## AgCrTe2 (silver chromium telluride) (R-3m), (11-20) facet, film 5.9 angstroms in thickness
HSE results
remark: doubtful: it includes the strain energy of another functional's geometry
surface energy per unit area: 0.47 J m-2

## Sc5RhAg4 (P4/mmm), (101) surface, 9.7 Å film
GGA-PBEsol results
surface energy per unit area: 1.53 J m-2

## intermetallic AuAg (001) (Pmma), film 20.0 angstroms in thickness
HSE results
remark: doubtful: it includes the strain energy of another functional's geometry
surface energy per unit area: 0.78 J m-2

## CaLaCo4P4 (P4/mmm), (101) surface, 3.5 Å film
r²SCAN+SOC results
surface energy per unit area: 1.31 J m-2

## CaCo2P2 (calcium cobalt phosphide) (P4/nmm), (100) facet, film 15.4 angstroms in thickness
LDA results
remark: doubtful: it includes the strain energy of another functional's geometry
surface energy per unit area: 1.59 J m-2

## half-Heusler ScPtSn (110), film 6.7 angstroms in thickness
r²SCAN results
surface energy per unit area: 1.39 J m-2

## InGaAl3P5 (indium gallium aluminum phosphide) (Imm2), (100) facet, film 5.9 angstroms in thickness
PET-MAD-S 1.6 (machine-learned potential) results
surface energy per unit area: 0.96 J m-2

## Fe3PtNi3 (I4mm), (100) surface, 3.8 Å film
PET-OMat-S (machine-learned potential) results
remark: doubtful: the cell's symmetry or starting geometry may have kept it from a lower structure
surface energy per unit area: 2.24 J m-2